First-principles data

tetragonal FeHfNiSi₂ (No. 119) | PET-OMat-S (machine-learned potential) | arithmetic mean of the Voigt and Reuss shear moduli 95.21 GPa | modulus of elasticity (Hill average) 244.4 GPa | stiffness matrix element C11 283.7 GPa | stiffness matrix element C12 139.6 GPa | stiffness matrix element C13 134.9 GPa | stiffness matrix element C33 306.3 GPa